DFT results

## F added to a threefold-coordinated C atom (bonded to three Si) near the interface of SiO2 with the polar surfaces of 4H-SiC (model 3), 0.9 Å into the 4H-SiC from interface 2, the C face, (000-1), of 4H-SiC against SiO2
r2SCAN meta-GGA results
remark: one site in one model; the site was built around H, so may be tight; a lower structure may be missing; a nearby site is lower; a lower state of another sort isn't counted; includes a wider rearrangement of the stack; not checked against measurements
binding energy (positive if bound) relative to interstitial F 7.1 Å into the 4H-SiC (Fermi level at the CBM of 4H-SiC): 1.74 eV